DFT results

Formula & Case & Method & Remark & Result \\
\hline
bare Ru(0001) & O atom (bonded to C and Si) of intact adsorbed Si(nPr)(OMe)3, coverage 0.63 per nm² & r2SCAN ΔSCF on r2SCAN+rVV10 geometries & not checked against measurements & core-level O 1s binding-energy shift (relative to O bonded to C and Si in gaseous Si(nPr)(OMe)3, after adding the adsorbate-free surface's work function) 0.39 eV; initial-state part of the O 1s shift (relative to O bonded to C and Si in gaseous Si(nPr)(OMe)3, after adding the adsorbate-free surface's work function) 1.94 eV; final-state (screening) part of the O 1s shift (relative to O bonded to C and Si in gaseous Si(nPr)(OMe)3, after adding the adsorbate-free surface's work function) -1.55 eV \\
amorphous SiO2 on amorphous InGaZnO4 & O atom (bonded to 1 Ga at 1.97 Å and 2 In at 2.10 to 2.11 Å; 2.4 Å from the defect's centre; 1.4 Å into the amorphous InGaZnO4 from the interface) at an O vacancy (charge +2; 2.2 Å into the amorphous InGaZnO4 from the interface) in a stack & r2SCAN ΔSCF on HSE06 geometries & atoms' shifts narrowly missed their lab check; one small model of the interface; includes a wider rearrangement of the stack; an unsure alignment; the defect has rebonded away from its first site & ΔBE(O 1s) vs. the interior mean of defect-free amorphous InGaZnO₄ 0.39 eV \\
In₂O₃ (amorphous) & O atom (of those within 4 Å) whose 1s level changes most at an O vacancy holding one H (charge -1; with two electrons trapped on metals) & r2SCAN ΔSCF & not checked against measurements; a learned potential made the glass; without the cell's charged background, about 0.2 eV higher per unit of positive charge; most sites may ionize in a larger cell; some sites aren't minima in HSE06; some sites include a lasting rearrangement of the glass; most sites are probably less stable than at charge +1 & ΔEB(O 1s) relative to the O average in the defect-free film (mean of 9 sites) -0.37 eV; lowest O 1s core-level shift among 9 sites, relative to the mean O 1s binding energy of the defect-free film -1.20 eV; O 1s BE shift vs. the defect-free film's O mean (highest of 9 sites) 0.43 eV; average O 1s chemical shift for oxygen bonded to 3 In (5 sites, relative to the mean oxygen binding energy in the defect-free film) -0.57 eV; average O 1s chemical shift for oxygen bonded to 4 In (4 sites, relative to the mean oxygen binding energy in the defect-free film) -0.13 eV \\
amorphous gallium zinc oxide with an atomic Ga:Zn ratio of 1:5 & O atom (neighbours Ga at 1.83 Å (which has 4 O), Zn at 1.92 Å (4 O), Zn at 2.03 Å (4 O), Zn at 2.14 Å (3 O); 2.46 Å from the defect) at an O vacancy (charge 0; the missing O was bonded to 1 Ga and 2 Zn; nearest metals Zn at 1.6 Å, Zn at 1.6 Å, Ga at 2.4 Å, Zn at 2.7 Å and Zn at 2.8 Å) & HSE06 ΔSCF on r2SCAN geometries & not checked against measurements; a learned potential made the glass & O 1s core-level binding energy shift relative to the O average in the defect-free film 0.59 eV \\
α-cristobalite SiO₂ (101) with silanol number αOH = 4.9 nm⁻² (single silanols) & O atom (in C4H13MoN2O; bonded to H and Mo; accepting 2 H bonds from O) of the adsorbed product of the step O-Mo(NMe2)3* + H2O → O-Mo(NMe2)2(OH)* + HNMe2 (earlier: Mo(NMe2)4 binds at O-H and loses NMe2 as HNMe2), coverage 0.61 per nm² & r2SCAN ΔSCF on r2SCAN+rVV10 geometries & not checked against measurements; not fully relaxed in its magnetic state; the product may have lower forms & ΔEB(O 1s) relative to O bound to 2 H in H₂O(g) -2.36 eV; O 1s BE shift, initial-state part (reference: O bonded to 2 H in gas-phase H₂O) 0.57 eV; final-state component ΔE_final of the O 1s shift from O bonded to 2 H in H₂O gas -2.93 eV \\
low-density amorphous InGaZnO₄ (5.53 g/cm³) & O atom (neighbours Ga at 1.81 Å (which has 4 O), Ga at 1.83 Å (4 O), In at 2.26 Å (3 O); 2.77 Å from the defect) at an O vacancy with one H 2.5 Å away (charge -1; as H on metal; the missing O was bonded to 4 In; the metals nearest to the vacant site are In at 1.9 Å, In at 2.0 Å, In at 2.5 Å, In at 2.7 Å and Ga at 3.6 Å) & LAK ΔSCF on r2SCAN geometries & not checked against measurements; a learned potential made the glass; metals trap two of the electrons, and in HSE06 such forms are almost never as stable as charge +1; includes a lasting rearrangement of the glass; without the cell's charged background, about 0.2 eV higher per unit of positive charge & O 1s core-level binding energy shift relative to the O average in the defect-free film 0.14 eV \\
Al₂O₃ on InGaZn₄O₇ (both amorphous) & O atom (bonded to 3 Al at 1.73 to 1.86 Å; 2.7 Å from the defect's centre; 4.4 Å into the amorphous Al2O3 from the interface) at an O vacancy with added H (charge +3; 2.6 Å into the amorphous Al2O3 from the interface) in a stack & r2SCAN ΔSCF on HSE06 geometries & atoms' shifts narrowly missed their lab check; one small model of the interface; includes a wider rearrangement of the stack; atoms move off their sites; the passivant doesn't stay bonded at the defect & ΔEB(O 1s) relative to the same atom in the defect-free system 1.53 eV \\
amorphous indium zinc oxide with an atomic In:Zn ratio of 5:1 & O atom (neighbours In at 2.03 Å (which has 5 O), In at 2.06 Å (5 O), In at 2.12 Å (5 O)), defect-free, quenched sample 5 & HSE06 ΔSCF on r2SCAN geometries & not checked against measurements; a learned potential made the glass & O 1s core-level binding energy shift relative to the O average in the defect-free film -0.03 eV \\
amorphous mixed oxide of indium, gallium and zinc in the atomic proportions 1:3:2 & O atom (neighbours Ga at 1.85 Å (which has 4 O), Ga at 1.90 Å (4 O), Zn at 2.19 Å (5 O), Ga at 2.26 Å (5 O); 3.11 Å from the defect) at an O vacancy with one H 3.9 Å away (charge -1; as H on metal; the missing O was bonded to 1 Ga and 3 Zn; the metals nearest to the vacant site are Ga at 1.6 Å, Zn at 1.6 Å, Ga at 2.0 Å, Ga at 3.2 Å and Ga at 3.3 Å) & HSE06 ΔSCF on r2SCAN geometries & not checked against measurements; a learned potential made the glass; it may ionize in a larger cell; metals trap two of the electrons, and in HSE06 such forms are almost never as stable as charge +1; without the cell's charged background, about 0.2 eV higher per unit of positive charge & O 1s core-level binding energy shift relative to the O average in the defect-free film -0.05 eV \\
amorphous In-Ga oxide (In:Ga = 2:1) & O atom (neighbours Ga at 1.84 Å (which has 4 O), In at 2.10 Å (5 O), In at 2.11 Å (5 O)), defect-free, quenched sample 8 & LAK ΔSCF on r2SCAN geometries & not checked against measurements; a learned potential made the glass & O 1s core-level binding energy shift relative to the O average in the defect-free film 0.06 eV \\
amorphous mixed oxide of indium, gallium and zinc in the atomic proportions 2:1:3 & O atom (of those within 4 Å) whose 1s level changes most at an O vacancy (charge 0) & LAK ΔSCF on r2SCAN geometries & not checked against measurements; a learned potential made the glass; some sites may ionize in a larger cell; some sites include a lasting rearrangement of the glass & mean O 1s core-level binding-energy shift over the 5 sites bonded to 1 In, 1 Ga and 2 Zn (relative to the O mean in the defect-free film) 0.30 eV \\
amorphous SiO2 between TiN(001) electrodes with 1.7 more O per nm² & O atom (bonded to 2 Si at 1.64 to 1.75 Å and 1 Ti at 2.18 Å; 3.3 Å from the defect's centre; 2.1 Å into the amorphous SiO2 from the electrode's outer plane) at F on O's site (2.0 Å into the amorphous SiO2 from the electrode's outer plane) in a stack & LAK ΔSCF on r2SCAN geometries & atoms' shifts narrowly missed their lab check; one small model of the interface & ΔEB(O 1s) relative to the same atom in the defect-free system -0.84 eV \\
HfO₂ on In₃GaZn₂O₈ (both amorphous) & O atom (bonded to 2 Zn at 1.99 to 2.04 Å, 1 Hf at 2.12 Å and 1 In at 2.22 Å; 2.8 Å from the defect's centre; 1.1 Å into the amorphous In3GaZn2O8 from the interface) at an O vacancy with added NH (charge 0; 0.1 Å into the amorphous In3GaZn2O8 from the interface) in a stack & HSE06 ΔSCF & atoms' shifts narrowly missed their lab check; one small model of the interface; a lower structure may be missing & ΔBE(O 1s) vs. the interior mean of defect-free amorphous In₃GaZn₂O₈ -0.51 eV \\
amorphous mixed oxide of indium, gallium and zinc in the atomic proportions 1:2:1 & O atom (neighbours Zn at 1.95 Å (which has 4 O), Ga at 1.95 Å (5 O), Ga at 2.02 Å (5 O), Zn at 2.03 Å (4 O)), defect-free, quenched sample 8 & LAK ΔSCF on r2SCAN geometries & not checked against measurements; a learned potential made the glass & O 1s core-level binding energy shift relative to the O average in the defect-free film 0.74 eV \\
Al₂O₃ on In₃GaZn₂O₈ (both amorphous) & O atom (bonded to 1 H at 0.97 Å and 3 Al at 1.91 to 1.99 Å; bonded to the added H; 4.6 Å into the amorphous Al2O3 from the interface) at interstitial H (charge +1; 3.6 Å into the amorphous Al2O3 from the interface) in a stack & HSE06 ΔSCF & atoms' shifts narrowly missed their lab check; one small model of the interface; includes a wider rearrangement of the stack & ΔBE(O 1s) vs. the interior mean of defect-free amorphous Al₂O₃ 2.32 eV \\
aminated monoclinic HfO₂(001) (bridging NH₂: 3.8 nm⁻², bridging OH: 3.8 nm⁻²) & O atom (bonded to H and O, and to Hf of the surface) of intact adsorbed H2O2, coverage 0.95 per nm² & PBEsol ΔSCF on r2SCAN+rVV10 geometries & not checked against measurements; the surface is metastable, as it has a lower form; less sure, as electrons probably drifted into a level that the hole pulls down & BE(O 1s) − BE(O 1s of O bonded to H and O in gaseous H₂O₂) -2.28 eV \\
amorphous gallium zinc oxide with an atomic Ga:Zn ratio of 1:2 & O atom (neighbours Ga at 1.84 Å (which has 4 O), Zn at 1.92 Å (4 O), Zn at 1.92 Å (4 O)), defect-free, quenched sample 6 & LAK ΔSCF on r2SCAN geometries & not checked against measurements; a learned potential made the glass & O 1s core-level binding energy shift relative to the O average in the defect-free film -0.37 eV \\
amorphous ZrO₂ layer between (001)-oriented TiN electrodes with an additional 5.2 oxygen atoms per square nanometre & O atom (bonded to 2 Zr at 1.96 to 2.11 Å with an angle of 120°; 1.4 Å from the defect's centre; 4.3 Å into the amorphous ZrO2 from the electrode's outer plane) at an O vacancy (4.1 Å into the amorphous ZrO2 from the electrode's outer plane) in a stack & LAK ΔSCF on r2SCAN geometries & atoms' shifts narrowly missed their lab check; one small model of the interface; includes a wider rearrangement of the stack; atoms move off their sites; a lower structure may be missing; the shift's zero is unsure by a few tenths of an eV & O 1s XPS peak shift toward higher binding energy relative to the mean line of defect-free a-ZrO₂ at 3–5.5 Å from the metal 0.31 eV \\
amorphous indium zinc oxide with an atomic In:Zn ratio of 1:2 & O atom (of a hydroxyl; neighbours Zn at 1.92 Å (which has 4 O), Zn at 2.02 Å (4 O), In at 2.34 Å (6 O); H at 1.031 Å; 1.03 Å from the defect) at interstitial H (charge +1; as a hydroxyl; nearest metals Zn at 2.3 Å, Zn at 2.4 Å, Zn at 2.5 Å, In at 2.6 Å and Zn at 2.7 Å) & r2SCAN ΔSCF & a learned potential made the glass; includes a lasting rearrangement of the glass; without the cell's charged background, about 0.2 eV higher per unit of positive charge & O 1s core-level binding energy shift relative to the O average in the defect-free film 1.40 eV \\
amorphous Al₂O₃ layer on beta-Ga₂O₃(2̄01) & O atom (bonded to 3 Al at 1.73 to 1.87 Å; 2.4 Å from the defect's centre; 2.0 Å into the amorphous Al2O3 from the interface) at an O vacancy (charge +2; 1.0 Å into the amorphous Al2O3 from the interface) in a stack & PBEsol ΔSCF on HSE06 geometries & atoms' shifts narrowly missed their lab check; one small model of the interface; the glass has partly ordered; includes this model's interface dipole & O 1s core-level shift relative to the mean line in defect-free β-Ga₂O₃ 1.36 eV; initial-state part of the O 1s shift (relative to the mean line inside the β-Ga2O3 without the defect) 0.37 eV; final-state (screening) part of the O 1s shift (relative to the mean line inside the β-Ga2O3 without the defect) 0.99 eV \\
rhombohedral LaAlO₃ & vacancy–Hf complex (V_Al–Hf_Al), charge -2, atom: O with 1 Hf at 1.96 Å and 4 La at 2.36 to 2.96 Å, 1.9 Å from the defect & PBEsol ΔSCF on r2SCAN geometries & such values missed their lab check & O 1s binding energy shift with respect to the pristine bulk -0.78 eV \\
AlN(0001) with 75% OH and 25% H₂O on the top-layer Al sites & O atom (in a molecule with no bond to the surface; bonded to 3 H; donating 3 H bonds to O) of intact adsorbed H2O, coverage 1.00 per nm² & PBEsol ΔSCF on r2SCAN+rVV10 geometries & not checked against measurements; the slab has an unscreened polarization field; the surface is metastable, as it has a lower form & ΔEB(O 1s) relative to O bound to 2 H in H₂O(g) -1.88 eV \\
amorphous mixed oxide of indium, gallium and zinc in the atomic proportions 1:4:1 & O atom (neighbours Ga at 1.80 Å (which has 4 O), Ga at 1.81 Å (4 O), Ga at 2.03 Å (6 O)), defect-free, quenched sample 6 & LAK ΔSCF on r2SCAN geometries & not checked against measurements; a learned potential made the glass & O 1s core-level binding energy shift relative to the O average in the defect-free film -0.18 eV \\
Si₄O₅N₂/Si(001) & O atom (bonded to 2 Si at 1.61 to 1.68 Å with an angle of 119°; 3.2 Å from the defect's centre; 0.6 Å into the Si from the interface) at a Si dangling bond (backed by three Si, a model of the Pb1 centre) with P in place of the Si (charge 0; 0.9 Å into the Si from the interface) in a stack & PBEsol ΔSCF on HSE06 geometries & atoms' shifts narrowly missed their lab check; one small model of the interface; includes this model's interface dipole & ΔBE(O 1s) vs. the interior mean of defect-free amorphous Si₄O₅N₂ -1.29 eV; initial-state (IS) core-level shift ΔEIS of O 1s, with the mean binding energy inside the defect-free amorphous Si₄O₅N₂ taken as zero -0.22 eV; final-state relaxation component of the oxygen 1s photoemission shift from the average line inside the amorphous Si₄O₅N₂ before the defect is introduced -1.07 eV \\